Simulation summary

Formula; Space group; System; Method; Surface energy σ [J/m^2]
Y2IrNi; Amm2; (010) surface, 5.8 Å film; r2SCAN+rVV10; 1.79